Computed values

MGGAC gives a 2D sheet of Ta3TeI7 (P6_3mc, no. 186) (1 layer) (remark: doubtful) a hole mass (harmonic mean over directions) of 5.575 m_e.

DFT-PBEsol gives BaPd2Zn2 (Fmmm, no. 69) (remark: doubtful: the cells may differ in a second way, such as a distortion that only some of them made, so their differences needn't come from the stated change) a shear modulus (Hill average) of 15.39 GPa and a Young's modulus (Hill average) of 42.72 GPa.

DFT-PBEsol predicts that Cu6V2S4TeSe3 (Cm) (remark: doubtful) has a mean electron mass of 1.46 m_e.

DFT-PBEsol predicts that the (100) surface of BaCoRhGe2 (I-4m2) (4.1 Å film) has a work function of 4.32 eV.

MS-B86bl predicts that TiMo2NbSe8 (Pmm2) has a density of states within about 0.4 eV of the Fermi level of 0.557 states/eV per atom.

rVV10 predicts that Sn2TiS4Te2 (C2/m, no. 12) has a density of states within about 0.4 eV of the Fermi level of 0.310 states/eV per atom, a shear modulus (Hill average) of 15.64 GPa, a Young's modulus (Hill average) of 39.71 GPa, a highest zone-centre vibration of the computed cell of 309.3 cm⁻¹ and a Poisson's ratio (Hill average) of 0.269.

OFR2 predicts that an Au_Cu center (site 3 of 3) in ScHf2Cu9 (C2/m, no. 12) (1 in 27) (remark: doubtful: it includes the strain energy of another functional's geometry) has a substitution energy of -0.23 eV.

GFN1-xTB (tight binding) predicts that Bi4TeSe5 (Cm, no. 8) has a bulk modulus of 48 GPa.

PET-OMat-S (machine-learned potential) gives a neutral Nb_Pt center (site 2 of 4) in Zr2NbPt9 (P4/mmm, no. 123) (24-atom cell, from the pure elements) a defect formation energy of 1.77 eV.

DFT-r2SCAN predicts that the (10-10) surface of ScPd2AgGa2 (P-3m1) (7.6 Å film) has a work function of 4.55 eV.

vdW-DF-C09 gives LaIrAl (P-62m, no. 189) a density of states within about 0.2 eV of the Fermi level of 0.733 states/eV per atom.

DFT-r2SCAN gives CaRu4Sn6 (001) (I-42m, no. 121) (14.7 Å film) a density of states within about 0.2 eV of the Fermi level of 0.677 states/eV per atom.

DFT-r2SCAN predicts that a Be_Ge center in Hf2Ge (I4/mcm, no. 140) (25% Be) has a density of states within about 0.4 eV of the Fermi level of 0.696 states/eV per atom.

r²SCAN+D3(BJ)-ATM+SOC gives a 2D sheet of TaTe3 (P2_1/m, no. 11) (2 layers) a work function of 4.45 eV.

DFT-r2SCAN gives a neutral Cl-on-Zr antisite in a sheet of ZrCl (36-atom cell) (remark: doubtful) a work function of 4.50 eV.

DFT-r2SCAN predicts that the (100) surface of LaRhNiAl2 (P4/nmm) (4.3 Å film) has a surface energy of 1.24 J/m2.

HISS predicts that TaWCN (11-20) (P-6m2, no. 187) (4.4 Å film) (remark: doubtful: it includes the strain energy of another functional's geometry) has a surface energy of 3.87 J/m2.

BEEF-vdW gives O3-NaTiS2 (11-20) (3.5 Å film) a calculated band gap of 0.00 eV.

DFT-r2SCAN gives a Sb_Si center in V4C2Si (Cmcm, no. 63) (1 in 6) a substitution energy of 2.10 eV.

DFT-PBEsol predicts that La5NS4 (I4/mmm, no. 139) has a density of states within about 0.2 eV of the Fermi level of 0.449 states/eV per atom.

HSE06+D3 gives TaI3Br (C2/m, no. 12) a lattice constant a of 13.48 Å, a lattice constant b of 7.502 Å, a lattice constant c of 9.458 Å, a density of 5.873 g/cm³, a mean distance to the nearest neighbour of 2.676 Å and a β of the conventional cell of 130.7 °.

TASK gives a 2D sheet of ZrSnSe4 (P2_1/m, no. 11) (1 layer) a hole mass (harmonic mean over directions) of 0.320 m_e.

DFT-PBEsol predicts that Fe3In (P6_3/mmc, no. 194) has a density of states within about 0.4 eV of the Fermi level of 0.721 states/eV per atom, a spin polarisation near the Fermi level of -17.71 % and a largest spin moment on one atom of 2.244 μB.

DFT-HSE06 gives a neutral V_Cd center (site 4 of 4) in Cd4Hg2S3Se3 (Pmm2, no. 25) (24-atom cell) a calculated widest gap near the Fermi level of 1.320 eV and a calculated gap between filled and empty levels of 0.000 eV.